{"compound": "tetragonal HfVGa intermetallic", "space_group": "No. 129", "method": "r²SCAN", "energy of formation [eV/atom]": -0.42}
{"compound": "CaRh2Al2", "space_group": "P4/mbm", "method": "BEEF-vdW", "energy of formation [eV/atom]": -0.79}